Simulation summary

* a-InZnO (In:Zn = 1:2), O atom (bonded to 2 In and 2 Zn; 3.30 Å from the defect) at interstitial H (charge -1; as H on metal; nearest metals Zn at 1.6 Å, In at 1.9 Å, Zn at 2.7 Å, Zn at 2.8 Å and Zn at 2.8 Å): r²SCAN (remark: not checked against measurements; a learned potential made the glass; the structure isn't a minimum in HSE06; usually not the lowest form at this charge; without the cell's charged background, about 0.2 eV higher per unit of positive charge; with the core hole its sign may differ) initial-state O 1s core-level binding energy shift relative to the O average in the defect-free film -0.08 eV, initial-state chemical shift of the O 1s XPS binding energy from the same atom's defect-free value -0.19 eV
* dititanium nitride in P42/mnm, No. 136, V_Ti–C complex: PBEsol on rescaled r2SCAN geometries (remark: not checked against measurements; the lowest interstitial has a host atom off its site, which may take a high barrier to reach; in the undisturbed crystal it would dissolve less, bind to vacancies much more strongly and perhaps move faster) log10 of the vacancy-to-host-atom ratio at which half of the carbon is trapped at 100 °C -2.9, log10 of the vacancy-to-host-atom ratio at which half of the carbon is trapped at 400 °C -1.6, log10 of the vacancy-to-host-atom ratio at which half of the carbon is trapped at 800 °C -1.0
* amorphous InGaZnO4 generated with a cooling rate of 3 K/ps, O atom (neighbours Ga at 1.85 Å (which has 3 O), In at 2.18 Å (5 O), In at 2.20 Å (6 O); 3.18 Å from the defect) at an O vacancy (charge +1; the missing O was bonded to 1 Ga and 3 Zn; nearest metals Ga at 1.8 Å, Zn at 2.1 Å, Zn at 2.9 Å, Zn at 3.1 Å and Ga at 3.3 Å): r²SCAN (remark: not checked against measurements; a learned potential made the glass; it may ionize in a larger cell; this form is never the stable one in HSE06) ¹⁷O isotropic hyperfine coupling constant -40.2 MHz, ¹⁷O hyperfine principal value (smallest in magnitude) -29.5 MHz, ¹⁷O HFC tensor principal value of intermediate magnitude -29.6 MHz, largest-magnitude principal component of the oxygen-17 hyperfine interaction -61.3 MHz
* isolated Au atom on substrate-free single-layer h-BN with a 21.8° misorientation tilt boundary of pentagons and heptagons having homonuclear N-N bonds: HSE06+rVV10 on r2SCAN+rVV10 geometries (remark: the same calculation in r2SCAN+rVV10 missed its lab check) binding energy at the most stable site, relative to the free atom (positive = bound) 0.37 eV, E_TS − E_free atom for penetration through the sheet 3.84 eV, most favourable site energy, adatom on the perfect sheet taken as zero -0.05 eV, energy difference between the penetration transition state and an adatom on the pristine sheet, positive if the transition state is higher 4.16 eV